Simulation summary

## Cr5B3 (space group I4/mcm)
r2SCAN results
interband ε2 (3 eV): 20
interband ε2 (5 eV): 12

## MgAu2Zn (space group P4/mmm)
r2SCAN results
interband ε2 (0.5 eV): 26
interband ε2 (0.75 eV): 20
interband ε2 (1 eV): 20
interband ε2 (1.25 eV): 23
interband ε2 (1.5 eV): 23
interband ε2 (2 eV): 18

## La6CoRuIn2 (space group Fm-3m)
r2SCAN results
interband ε2 (0.5 eV): 51
interband ε2 (0.75 eV): 60
interband ε2 (1 eV): 48
interband ε2 (1.25 eV): 21
interband ε2 (1.5 eV): 21
interband ε2 (2 eV): 16

## LaAu (space group Cmcm)
r2SCAN results
interband ε2 (0.5 eV): 73
interband ε2 (0.75 eV): 43
interband ε2 (1 eV): 32
interband ε2 (1.25 eV): 27
interband ε2 (1.5 eV): 20
interband ε2 (2 eV): 12

## BaSrCa2Cu (space group P4/mmm)
r2SCAN results
interband ε2 (0.5 eV): 37
interband ε2 (0.75 eV): 36
interband ε2 (1 eV): 28
interband ε2 (1.25 eV): 18
interband ε2 (1.5 eV): 12
interband ε2 (2 eV): 7.1

## beta′-TaRu
r2SCAN results
interband ε2 (3 eV): 26
interband ε2 (5 eV): 16

## Pd2Ag3 (space group P21/m)
r2SCAN results
interband ε2 (0.5 eV): 63
interband ε2 (0.75 eV): 35
interband ε2 (1 eV): 26
interband ε2 (1.25 eV): 23
interband ε2 (1.5 eV): 19
interband ε2 (2 eV): 15

## ScCuZn2 (space group Fm-3m)
r2SCAN results
interband ε2 (0.5 eV): 18
interband ε2 (0.75 eV): 15
interband ε2 (1 eV): 21
interband ε2 (1.25 eV): 27
interband ε2 (1.5 eV): 23
interband ε2 (2 eV): 14

## Mg4In15Ga (space group P4/mmm)
r2SCAN results
interband ε2 (0.5 eV): 201
interband ε2 (0.75 eV): 155
interband ε2 (1 eV): 106
interband ε2 (1.25 eV): 55
interband ε2 (1.5 eV): 30
interband ε2 (2 eV): 13

## Sr2Sn2As2P (space group C2/m)
r²SCAN+rVV10 results
interband ε2 (3 eV): 13
interband ε2 (5 eV): 7.5

## Pd2CuZn6 (space group P6/mmm)
r2SCAN results
interband ε2 (3 eV): 12
interband ε2 (5 eV): 6.6

## A15 Ti3Hg (space group Pm-3n)
r2SCAN results
interband ε2 (0.5 eV): 76
interband ε2 (0.75 eV): 68
interband ε2 (1 eV): 58
interband ε2 (1.25 eV): 51
interband ε2 (1.5 eV): 38
interband ε2 (2 eV): 21